Simulation summary

| Crystal | Space group | Method | Remark | Result |
|---|---|---|---|---|
| Li2CdSn | Fm-3m | DFT-r2SCAN | - | mean net atomic charge of Li from Bader analysis 0.85 e; mean net atomic charge of Cd from Bader analysis -0.45 e; mean net atomic charge of Sn from Bader analysis -1.25 e |
| KAgTcBr6 | P-31c | r²SCAN+rVV10 | - | theoretical VBM–CBM gap 1.3 eV |
| barium tetrafluorostannate | Cmcm | r²SCAN shifted to the HSE06 gap | - | n∞ 1.61; ε∞ 2.59; n(589 nm) 1.64; long-wavelength Δn 0.047; Δn(589 nm) 0.072; Abbe value 27 |
| YRuRhGa2 | I-4m2 | DFT-r2SCAN | - | electronic DOS at the Fermi energy 0.25 per eV per atom |
| BaGeReO6 | P312 | DFT-r2SCAN | - | energy above the convex hull 56 meV atom⁻¹; cohesive energy per atom 5.55 eV atom⁻¹; density ρ 6.26 g/cm^3; formation enthalpy with spin-orbit coupling -2.154 eV atom⁻¹ |
| ordered AuTe1.5Se0.5 | P-1 | r²SCAN+rVV10 | - | average Bader volume of Au 22.6 Å^3; average Bader volume of Te 27.6 Å^3; average Bader volume of Se 24.4 Å^3 |
| Co3NiSi4 | R3 | DFT-r2SCAN | - | real relative permittivity (n² − k²) at 633 nm 12; imaginary part of the relative permittivity at 633 nm 15 |
| BaMgIrSi | P4/nmm | DFT-r2SCAN | - | ωp 3.81 eV; vF,rms 6.55 ×10⁵ m/s; ρλ 25.3 ×10⁻¹⁶ Ω m²; min. plasma freq. 1.46 eV; maximum Drude plasma frequency 4.55 eV; electrical resistivity times electron mean free path (ρ·λ) for transport along the best axis 18.3 ×10⁻¹⁶ Ω m² |
| Pd2Ag3Au6 | C2/m | DFT-r2SCAN | - | interband contribution to ε2 at 0.5 eV 60; interband contribution to ε2 at 0.75 eV 19; interband contribution to ε2 at 1 eV 12; interband contribution to ε2 at 1.25 eV 14; interband contribution to ε2 at 1.5 eV 11; interband contribution to ε2 at 2 eV 9.8 |
| YCoNiGa2 | I-4m2 | DFT-r2SCAN | - | magnitude of the Ga quadrupole coupling constant 17.6 MHz; highest-frequency Ga NQR line 8.86 MHz |
| BaAs | P-6m2 | r²SCAN+rVV10 | - | theoretical VBM–CBM gap 0.5 eV |
| La4Pt2Au | I41/amd | DFT-r2SCAN | - | La–Pt nearest-neighbor distance 2.87 Å; La–Au nearest-neighbor distance 3.05 Å |
| K3La2TbSe6 | C2/m | r²SCAN+rVV10 shifted to the HSE06 gap | 4f levels left out | direct-transition absorption onset at α = 1 × 10⁴ cm⁻¹ 3.36 eV; theoretical absorption onset relative to the band gap 0.46 eV; direct-transition absorption onset at α = 10 × 10⁴ cm⁻¹ 3.49 eV; direct-transition absorption coefficient α(589 nm) 0.00 per μm; ideal solar cell efficiency for a 0.5 μm thick absorber with direct absorption only 1.7 % |
| K2SeBr2F4 | I4/mmm | r²SCAN with spin–orbit coupling | - | hole-band spin splitting 0.00 meV; spin-splitting parameter α of the valence band 0.00 eV Å; spin-orbit-induced spin splitting in the conduction band 0.00 meV; k-linear conduction-band spin-splitting coefficient 0.00 eV Å |
| MgH4C4O6 | C2/c | DFT-r2SCAN | - | K0 44 GPa |
| C6H18Cl4P2Si | P21/c | r²SCAN+rVV10 | - | elastic tensor component C11 20.4 GPa; elastic tensor component C12 6.7 GPa; elastic tensor component C13 7.1 GPa; elastic tensor component C22 18.4 GPa; elastic tensor component C23 11.1 GPa; elastic tensor component C33 20.0 GPa |
| Na4Pm3TbS8 | R-3m | DFT-r2SCAN | - | valence-band hole effective mass within the ab plane 1.6 m_e; m*h,∥c 1.1 m_e |
| Rb2SrGeBr6 | P21/c | r²SCAN+rVV10 | - | Ge–Br nearest-neighbor distance 2.79 Å; Sr–Br nearest-neighbor distance 3.00 Å; Rb–Br nearest-neighbor distance 3.40 Å |
| Ba2Ti2O5 | Imma | r²SCAN+U | - | average Bader volume of Ba 22.6 Å^3; average Bader volume of Ti 11.0 Å^3; average Bader volume of O 13.6 Å^3 |
| SrCoRuP2 | I-4m2 | DFT-r2SCAN | - | mean net atomic charge of Sr from Bader analysis 1.44 e; mean net atomic charge of Co from Bader analysis 0.14 e; mean net atomic charge of Ru from Bader analysis -0.16 e; mean net atomic charge of P from Bader analysis -0.71 e |
| NpSnBr6 | C2/m | r²SCAN+rVV10 shifted to the HSE06 gap | - | n∞ 2.17; ε∞ 4.72; n(589 nm) 2.47; long-wavelength Δn 0.256; Δn(589 nm) 0.721; direct-transition absorption onset at α = 1 × 10⁴ cm⁻¹ 1.93 eV |
| LaIn2Bi | P4/mmm | r²SCAN+rVV10 | metallic, and in good metals electrons carry most of the heat | Pugh's ratio B/G 2.28; speed of longitudinal sound waves 3.21 km s⁻¹; shear-wave speed cs 1.69 km s⁻¹; average sound speed v_avg 1.89 km s⁻¹; Debye temperature (ΘD) 185 K; minimum lattice thermal conductivity κ_min 0.40 W m-1 K-1 |
| ZrSb2 | I4/mcm | DFT-r2SCAN | - | Zr 4d orbital occupancy per atom 3.2; zirconium 4d band centre (filled states only, Fermi level at zero) -2.24 eV; Sb 5s orbital occupancy per atom 1.6; antimony 5s band centre (filled states only, Fermi level at zero) -9.55 eV; Sb 5p orbital occupancy per atom 3.4; antimony 5p band centre (filled states only, Fermi level at zero) -3.00 eV |
| ZrNi4Ir | F-43m | DFT-r2SCAN | - | shear modulus G 112 GPa; Young's modulus 289 GPa; negative ratio of transverse to axial strain 0.29; density ρ 11.4 g/cm^3; bulk modulus B 227 GPa; universal anisotropy index (5G_V/GR + KV/KR − 6) 0.01 |
| Ag2NiAlF7 weberite | - | r²SCAN+U | - | shear modulus G 30.0 GPa; Young's modulus 80.8 GPa; negative ratio of transverse to axial strain 0.35; density ρ 5.26 g/cm^3; bulk modulus B 86.8 GPa; universal anisotropy index (5G_V/GR + KV/KR − 6) 0.31 |
| SrCoGa4 | Pmma | DFT-r2SCAN | - | ħω_p (intraband, unscreened) 3.74 eV; minimum unscreened plasma energy over polarizations 3.20 eV; energy of the lowest-lying plasmon 13.65 eV; solar absorptivity of the opaque material 44 %; visible transmittance T_vis at a film thickness of 10 nm 18 %; hyperbolic window width 0.00 eV |
| C22H24N2O8 | P-1 | r²SCAN+rVV10 | - | splitting of the top two valence bands 0.45 eV |
| PtHg4Cl2 | I4/mmm | DFT-HSE06 | - | theoretical SOC-corrected band gap 0.00 eV |
| ordered LaSe0.2S0.8 | Immm | r²SCAN+rVV10 | - | hyperbolic window width 0.00 eV; absorptive part ε2 of the interband dielectric function averaged from 800 to 2500 nm 4.3 |
| ordered PbHf0.5Ti0.5O3 | I4mm | DFT-r2SCAN | - | valence-band hole effective mass within the ab plane 0.47 m_e; m*h,∥c 1.1 m_e |
| Hf3MnCo8 | R3m | DFT-r2SCAN | - | principal EFG component Vzz at the Mn site -0.09 ×10²¹ V/m²; EFG asymmetry parameter η at the Mn site 0.00; magnitude of the Mn quadrupole coupling constant 0.719 MHz; highest-frequency Mn NQR line 0.216 MHz |
| Pt2Ag2B | P4/mbm | DFT-r2SCAN | - | σ_abs/V for a small spherical nanoparticle in water at λ = 400–700 nm 11 μm²/μm³; σ_abs/V for a small spherical nanoparticle in water at λ = 700–1350 nm 7.2 μm²/μm³ |